Calculated properties

At the ωB97X-D3(BJ) level, the transition state of the gas-phase insertion Pt(CH3)3Cp + SiHCl → Pt(SiHClCH3)(CH3)2Cp (singlet path) shows a magnitude of the imaginary frequency of 180 cm-1 and a total Hirshfeld charge on the first reactant's atoms of 0.15 e.
At the DFT (r2SCAN) level, Ti-vacancy-assisted migration of Ti-site Mg in Ti2CN (space group I41/amd, no. 141) (an ordered alloy) shows a Bader charge of Mg (in the lowest state) of 1.71 e, a magnetic moment of Mg (in the lowest state) of 0 μB, a relaxation volume (in the lowest state) of -0.5 Å³, a shortest Mg-N distance (in the lowest state) of 2.15 Å and a shortest Mg-C distance (in the lowest state) of 2.18 Å.
At the transition-state theory on r²SCAN+rVV10 level, the reaction Ca-O + HF → Ca-F + H-O of one molecule with one Ca-O bond in amorphous-phase CaMgSi2O6 (at one 2.36 Å bond picked as typical, with the attacked Ca bonded to 6 O, and the leaving O to 1 Si, 1 Mg and 1 Ca at angles of 104° and 129° to the bond) (remark: not checked against measurements; a learned potential made the glass; other bonds change too; may be several orders of magnitude too high; the search is unsure in glasses with a metal; rough, as the saddle's unstable mode wasn't resolved; the attacked bond doesn't fully break; no tunnelling or back reaction) shows a log10 of the rate constant in s⁻¹ (once the molecule is beside the bond, 25 °C) of -1.6 and a log10 of the rate per bond in s⁻¹ (in equilibrium with the gas at 1 bar, 25 °C) of -1.6.
At the r²SCAN ΔSCF level, a Zr atom (bonded to 6 O at 2.07 to 2.53 Å and 1 H at 2.31 Å; bonded to the added H; 2.5 Å into the orthorhombic Hf0.5Zr0.5O2 from the electrode's outer plane that the polarization points away from) at interstitial H (1.5 Å into the orthorhombic Hf0.5Zr0.5O2 from the electrode's outer plane that the polarization points away from) in a stack of o-phase Hf0.5Zr0.5O2 with W(001) top and bottom electrodes (remark: atoms' shifts narrowly missed their lab check; one small model of the interface; without the defect, a final state screened by an electron from the metal, up to 1 eV under the poorly screened one; a final state screened by an electron from the metal, up to 1 eV under the poorly screened one) shows a core-level Zr 3d binding-energy shift (relative to the same atom without the defect) of 0.24 eV.
According to rev-vdW-DF2, the reaction Ni(CH2CHCH2)2* → Ni(CH2CHCH2)* + CH2CHCH2* on Ni/Si-terminated NiSi(111) precovered with 1.7 CH2CHCH2 per nm² (1.16 nm² cell) (remark: this method missed its lab check on clean surfaces' barriers; the layer rearranges into a higher form than its reference, and a lower one may exist) has an activation barrier from the adsorbed reactant of 0.15 eV and an energy of the transition state relative to the gas-phase reactant of -1.98 eV.
According to hybrid DFT (HSE06), interstitial O near the a-HfO2/a-InGaZnO4 interface (1.1 Å into the amorphous InGaZnO4 from interface 1, bonded to 1 Hf + 1 O + 1 Zn at charge +2, bonded to 2 In + 1 Zn at charge -2, Fermi level at the VBM of amorphous InGaZnO4, against O2 molecules) (remark: one site in one model; includes a wider rearrangement of the stack; the defect moves or rebonds away from this site; not converged with the cell's size; not checked against measurements) has a formation energy (charge +2) of -1.75 eV, a formation energy (charge -1) of 1.98 eV and a formation energy (charge -2) of 3.75 eV.
At the hybrid DFT (HSE06) level, interstitial H near the interface of SiO2 on Si(001) subjected to 1.5% biaxial compressive strain (1.4 Å into the amorphous SiO2 from interface 1, bonded to 1 Si at charge +1, bonded to 1 O at charge -1) (remark: one site in one model; one charge is only metastable; its rebonding leaves an atom further out short of a bond; the H stays a proton, with its electrons on the stack's own atoms; this method missed its lab check) shows a transition level above valence band of amorphous SiO2 (+1/-1) of 4.89 eV, a transition level below conduction band of amorphous SiO2 (+1/-1) of 2.59 eV, a transition level above valence band of Si (0/-1) of 1.07 eV, a transition level below conduction band of Si (0/-1) of -0.13 eV, a transition level above valence band of amorphous SiO2 (0/-1) of 4.69 eV and a transition level below conduction band of amorphous SiO2 (0/-1) of 2.78 eV.
According to DFT (r2SCAN), In/Gd co-doped rocksalt AlN with 16.7% In and 16.7% Gd on the cation sites (stress-free, one quasi-random Al32In8Gd8N48 cell) (remark: not checked against measurements) has a lattice constant a of 4.405 Å.
At the hybrid DFT (HSE06) level, a H_i-Sn_Si pair in alpha-quartz silica (space group P3221, no. 154) (net spin 0 μB at charge +1 and 1 μB at charge 0) shows a transition level above valence band (+1/0) of 4.29 eV and a transition level below conduction band (+1/0) of 3.53 eV.
According to DFT (LDA), Mg- and Nb-codoped o-HfO2 (Pca2₁), Mg at 3.12% and Nb at 6.25% of the cation sublattice (stress-free, one quasi-random Hf29Nb2MgO64 cell, single domain, axis 1 the long one and 3 along the polarization as counted from fluorite) (remark: not checked against measurements) has an elastic constant C11 of 417 GPa, an elastic constant C22 of 409 GPa, an elastic constant C33 of 395 GPa, an elastic constant C23 of 136 GPa, an elastic constant C13 of 128 GPa and an elastic constant C12 of 165 GPa.
According to LC-ωPBE-D3(BJ)/SMD//B3LYP-D4, the aqueous oxidation of the Si-Si bond of SiH2-SiH2 in the ring SiH2(SiH2)5 (a cluster model of amorphous silicon) by peracetic acid (3 further explicit waters, etchant at 1 mol/L, one-step oxidation) (remark: this method missed its lab check) has a Gibbs energy barrier at 25 °C (largest rise from the reactants or any minimum reached first) of 137.8 kJ/mol and a log10 of the Eyring rate per bond in s⁻¹ (25 °C, 1 mol/L of etchant) of -11.4.
At the DFT (r2SCAN) level, La diffusion by exchange with a vacancy in iridium oxide (space group P42/mnm, no. 136) (on Ir's site, paired with a vacancy of Ir) (remark: not checked against measurements; a structure wasn't relaxed in its final electronic state; the host rearranges differently round the pair and the lone vacancy) shows a solute-vacancy binding energy (positive if they attract) of 1.30 eV.